Calculated properties

In3Ga4Ge2 (P-62m)
functional: r2SCAN
L* (CIELAB colour): 93
CIELAB a*: 0.00
CIELAB b*: -1
CIELAB chroma: 1